First-principles data

According to PBEsol on HSE06 geometries, a substitutional Al impurity at the Si site next to Cu in an interstitial position (Al_Si–Cu_i) in quartz (silicon dioxide) (P3221, #154) (charge -1, spin 1/2, about C2 symmetry, nucleus: O with 2 Si at 1.61 to 1.62 Å, 3.36 Å from the atom with the most spin, mean of 2 alike) (remark: this charge is never the stable one) has a ¹⁷O isotropic hyperfine coupling constant of -8.11 MHz, a uniaxial hyperfine constant b of the oxygen-17 nucleus (A∥ = a + 2b) of -0.70 MHz, an oxygen-17 quadrupole coupling constant (QCC) of -5.25 MHz and an integrated spin magnetization in the atom's Voronoi volume of 0.011 electrons. According to HSE06 hybrid DFT, a substitutional Si impurity at the Hf site next to N in an interstitial position (Si_Hf–N_i) in m-hafnium dioxide (charge 0, spin 1/2, about C1 symmetry, nucleus: O with 1 Si at 1.68 Å and 2 Hf at 2.14 to 2.20 Å, 2.68 Å from the atom with the most spin) (remark: this charge is never the stable one) has a ¹⁷O isotropic hyperfine coupling constant of -4.25 MHz, a uniaxial hyperfine constant b of the oxygen-17 nucleus (A∥ = a + 2b) of -2.33 MHz, an oxygen-17 quadrupole coupling constant (QCC) of -3.73 MHz, a η of 0.70, an integrated spin magnetization in the atom's Voronoi volume of 0.012 electrons and a PAW-sphere s spin population of the atom of 0.001 electrons.